| Formula | Case | Functional | Remark | Result |
|---|---|---|---|---|
| reaction MoOCl4* + SiH3* → MoOCl3* + SiH3Cl* on Mo/Si-terminated tetragonal MoSi2(110) | - | RPBE//rev-vdW-DF2 | this method puts whole depositions too far uphill | reaction energy with each species adsorbed separately -0.53 eV |
| otherwise clean Si(001)-2×1, strained by +1.5% in its plane | reaction H* + H* → H2(g) (recombinative desorption) at neighbouring atoms of two dimers in one row (Si-H and Si-H), 2.44 nm² cell | rev-vdW-DF2//r2SCAN+rVV10 | not checked against measurements; a bare dimer is flat rather than buckled in some state; on this stretched face a flat dimer may be lower | reaction energy with products at infinite separation 1.58 eV; ΔE(ads. products), pre-desorption reaction energy 1.89 eV; product desorption energy -0.31 eV |
| bare Mo(110) | reaction phenol → C6H5O* + H* (by C-H scission), 1.12 nm² cell | r2SCAN+rVV10 | not checked against measurements | ΔE, separated reactants → adsorbed products -2.99 eV |
| breakdown of CCH₂CH₂CCCH₂CHC already adsorbed on iridium (211) into CH₂CCCH₂CHC* and CH₂C* | - | rev-vdW-DF2 | not checked against measurements | reaction energy with each species adsorbed separately 0.09 eV |
| reaction NiCp(NO)* → Ni(Cp)* + NO* on Ni/Si-terminated NiSi(111) | - | RPBE//rev-vdW-DF2 | this method puts whole depositions too far uphill | reaction energy with each species adsorbed separately -0.72 eV |
| Br-covered W(110) (3.5 Br atoms per nm² on the terrace) | etch step *WBr3 + *Br → WBr4(g) (the W is an adatom, and takes Br from the terrace), 1.13 nm² supercell | r2SCAN+rVV10 | not checked against measurements; the initial surface has a lower form | reaction energy to the adsorbed product in its lowest form found 0.40 eV |
| transfer of the CF₃C(O)CC(CF₃)O ligand from adsorbed Ru(CF₃C(O)CC(CF₃)O) to the Ru(0001) surface, giving Ru* and CF₃C(O)CC(CF₃)O* | - | optB88-vdW//rev-vdW-DF2 | this method puts whole depositions too far uphill | reaction energy with each species adsorbed separately 0.11 eV |
| RhCl* → Rh* + Cl* on Rh(111) | - | RPBE//rev-vdW-DF2 | this method puts whole depositions too far uphill | reaction energy with each species adsorbed separately 0.07 eV |
| the reaction CH3C(CH3)NC(CH3)(O)O* → CH3C(CH3)N* + CH3C(O)O* on Cu(111) | - | rev-vdW-DF2 | not checked against measurements | reaction energy with each species adsorbed separately -1.28 eV |
| fragmentation of adsorbed COOH into CO and OH adspecies on Si-terminated TiSi₂(111), Strukturbericht C54 | - | r2SCAN+rVV10//rev-vdW-DF2 | not checked against measurements | reaction energy with each species adsorbed separately -1.23 eV |
| a-Al₂O₃ slab with 7.2 surface OH per nm² | reaction tBuCOOH → O2CtBu* + H* (by O-H scission; tBuCOOH = pivalic acid), surface cell area 1.11 nm² | ωB97M-V//r2SCAN+rVV10 | not checked against measurements; one patch of a glass that a learned potential made; the slab has a lower form | ΔE_r for forming the adsorbed products from the non-interacting reactants, with the surface annealed -1.68 eV |
| amorphous Si3N4 with 4.3 NH2 and 4.3 NH per nm² | reaction benzaldehyde → C7H6O* (in which the surface's Si-N bond parts), 1.16 nm² cell | rev-vdW-DF2//r2SCAN+rVV10 | not checked against measurements; its edge-sharing tetrahedra may be unusually reactive; one patch of a glass that a learned potential made; the slab has a lower form | ΔE_r for forming the adsorbed products from the non-interacting reactants, with the surface annealed -1.25 eV |
| decomposition of adsorbed SiH₃OCH(CH₂N(CH₃)₂)(CH₃) to adsorbed 1-dimethylamino-2-propoxide and adsorbed SiH₃ on Ni(111) | dmap: 1-dimethylamino-2-propoxide | r2SCAN+rVV10//rev-vdW-DF2 | not checked against measurements | reaction energy with each species adsorbed separately -2.23 eV |
| bare Pt(111) | reaction MoCl5 → MoCl4* + Cl* at a full inhibitor layer of trimethoxy(propyl)silane (bound by Si(nPr)(OMe)3 → SiC6H15O3* + ½ H2; 1.8 per nm²), 1.67 nm² cell | optB88-vdW//r2SCAN+rVV10 | not checked against measurements; its electronic state is in doubt; the inhibitors move aside, over an unknown barrier | ΔE, separated reactants → adsorbed products -1.64 eV |
| decomposition of *B2 to 2 *B over PtSi(011) with Si termination (axis convention b < a < c) | - | r2SCAN+rVV10//rev-vdW-DF2 | not checked against measurements | reaction energy with each species adsorbed separately 0.36 eV |
| SiCl₂N(CH₃)₂* dissociation to N(CH₃)₂* + SiCl₂* over the Ru/Si-terminated CsCl-type RuSi(110) slab | - | r2SCAN+rVV10//rev-vdW-DF2 | not checked against measurements | reaction energy with each species adsorbed separately 0.83 eV |
| surface reaction AlH(CH₃)₂Cl* + Rh(CO)₂* ⟶ Rh(CH₃)(CO)₂* + AlH(CH₃)Cl* on the Al/Rh-terminated RhAl(110) slab | - | RPBE//rev-vdW-DF2 | this method puts whole depositions too far uphill; a bond is so stretched that an adsorbate may be little more than its pieces | reaction energy with each species adsorbed separately 0.09 eV |
| α-cristobalite SiO₂(101) terminated by 4.9 non-geminal single silanol groups per nm² | reaction O-AlEt2* → O-AlHEt* + CH2=CH2 (β-hydride elimination; following O-H* + AlEt3 → O-AlEt2* + C2H6; the grafted Al is bonded to one O and one OH of the surface), 1.63 nm² supercell | HSE06-D3(BJ)//r2SCAN+rVV10 | not checked against measurements | reaction energy with products at infinite separation 1.71 eV; overall reaction energy to separated products, best site found 1.46 eV; ΔE(ads. products), pre-desorption reaction energy 1.48 eV; product desorption energy 0.23 eV |
| SiHN(CH₃)₂(a) → N(CH₃)₂(a) + SiH(a) at the Si-terminated TaSi₂(10-12) surface | - | optB88-vdW//rev-vdW-DF2 | not checked against measurements | reaction energy with each species adsorbed separately -0.31 eV |
| clean (0001) surface of cobalt | reaction CoCp2 → Co(C5H5)* + C5H5* (CoCp2 = bis(cyclopentadienyl)cobalt) at a full inhibitor layer of bis(dimethylamino)dimethylsilane (bound by SiMe2(NMe2)2 → SiC6H17N2* + ½ H2; 0.7 per nm²), surface cell area 1.47 nm² | r2SCAN+rVV10 | not checked against measurements; the inhibitors move aside, over an unknown barrier | ΔE, separated reactants → adsorbed products -2.48 eV |
| surface reaction MoO₂NCl(ads) + H(ads) → MoO₂N(ads) + HCl(ads) on Mo/N-terminated β-Mo₂N(001) | - | rev-vdW-DF2 | this method puts whole depositions too far uphill | reaction energy with each species adsorbed separately 1.79 eV |
| reaction N2* → 2 N* on Si-terminated CoSi2(111) precovered with 16.1 Si per nm² | supercell area of 1.12 nm² | rev-vdW-DF2 | not checked against measurements; the surface itself rearranges; the products may have a lower form, or attract | reaction energy with each species adsorbed separately 0.35 eV |
| decomposition step of surface-bound cyclic C(CCH)CCHCHCH to cyclic C(CC)CCHCHCH plus adsorbed H on Al/Co-terminated CoAl(110) | - | r2SCAN+rVV10//rev-vdW-DF2 | not checked against measurements; the slab's lower magnetic state isn't used | reaction energy with each species adsorbed separately 0.13 eV |
| the reaction SiF2N(CH3)2* → SiFN(CH3)2* + F* on Co/Si-terminated CoSi(100) | - | r2SCAN+rVV10//rev-vdW-DF2 | not checked against measurements; the slab's lower magnetic state isn't used | reaction energy with each species adsorbed separately 0.75 eV |
| reaction Ti(CH3CH(CH3)O)(NH3)* → Ti(CH3CH(CH3)O)(NH2)* + H* on N/Ti-terminated TiN(100) | - | rev-vdW-DF2 | this method puts whole depositions too far uphill | reaction energy with each species adsorbed separately -0.84 eV |
| splitting of surface-bound NH₂N into surface-bound NH₂ and one nitrogen adatom on the hafnium/nitrogen-terminated (100) face of HfN | - | rev-vdW-DF2 | not checked against measurements; the program warned about an electronic state | reaction energy with each species adsorbed separately -0.97 eV |
| elementary step Al(CH₃)₂Cl* → Al(CH₃)₂* + Cl* at the Al/Ir-terminated (110) surface of IrAl | - | r2SCAN+rVV10//rev-vdW-DF2 | this method puts whole depositions too far uphill | reaction energy with each species adsorbed separately 0.23 eV |
| a-WO₃ with 4.1 OH/nm² (W native oxide model) | reaction Hf(NEtMe)4 → Hf(NEtMe)3* + NEtMe* (Hf(NEtMe)4 = tetrakis(ethylmethylamido)hafnium), surface cell area 1.46 nm² | optB88-vdW//r2SCAN+rVV10 | not checked against measurements; one patch of a glass that a learned potential made | ΔE_r for forming the adsorbed products from the non-interacting reactants, with the surface annealed -2.52 eV |